Simulation summary

ZrNiSn half-Heusler, +2% biaxial strain in the (001) plane
functional: PET-MAD-S 1.6 (machine-learned potential)
remark: without LO-TO splitting
top zone-centre optical mode: 213 cm-1

Ir5Co3Al8 (Pmmm, no. 47)
functional: SevenNet-l3i5 (machine-learned potential)
remark: without LO-TO splitting
top zone-centre optical mode: 444 cm-1

SnSi2Ge3 (P3m1, no. 156), -1% uniaxial strain along [0001]
functional: GFN1-xTB (tight binding)
remark: without LO-TO splitting
top zone-centre optical mode: 356 cm-1

HfPtS4 (P2/m, no. 10), +2% biaxial strain in the (100) plane, other dimensions held
functional: PBE+D3(BJ)
remark: without LO-TO splitting
top zone-centre optical mode: 335 cm-1

Ba2LaTi3O8 (P4/mmm, no. 123)
functional: MACE-MPA-0 (machine-learned potential)
remark: without LO-TO splitting
top zone-centre optical mode: 480 cm-1

SrAs2O6 (P-31m, no. 162), at 2 GPa
functional: PET-OMat-S (machine-learned potential)
remark: without LO-TO splitting
top zone-centre optical mode: 719 cm-1

Fe2Co3Ni3 (P-4m2, no. 115)
functional: EAM (force field)
remark: without LO-TO splitting
top zone-centre optical mode: 310 cm-1

TaMo5N6 (P3m1, no. 156)
functional: MACE-MPA-0 (machine-learned potential)
remark: without LO-TO splitting
top zone-centre optical mode: 550 cm-1

BaAl2TiO6 (R32, no. 155)
functional: SevenNet-l3i5 (machine-learned potential)
remark: without LO-TO splitting
top zone-centre optical mode: 780 cm-1

HfTe2 (P-3m1, no. 164), +2% biaxial strain in the (0001) plane
functional: rev-vdW-DF2
remark: without LO-TO splitting
top zone-centre optical mode: 173 cm-1

HgZnSeTe (P3m1, no. 156), on the lattice of CdZnSeTe
functional: PET-MAD-S 1.6 (machine-learned potential)
remark: without LO-TO splitting
top zone-centre optical mode: 208 cm-1

MgZnGe2O6 (C2/c, no. 15)
functional: DFT-PBEsol
remark: without LO-TO splitting
top zone-centre optical mode: 811 cm-1

TaW3Si3Ge (Pmm2, no. 25)
functional: PET-MAD-S 1.6 (machine-learned potential)
remark: without LO-TO splitting
top zone-centre optical mode: 394 cm-1

WTi3Si4 (Pm, no. 6)
functional: PET-OMat-S (machine-learned potential)
remark: without LO-TO splitting
top zone-centre optical mode: 452 cm-1

Ga3Li (Pm-3m), -2.4% biaxial strain in the (111) plane
functional: DFT (LDA)
remark: without LO-TO splitting
top zone-centre optical mode: 356 cm-1

Cu4PbP10 (R3m, no. 160)
functional: MACE-MPA-0 (machine-learned potential)
remark: without LO-TO splitting
top zone-centre optical mode: 384 cm-1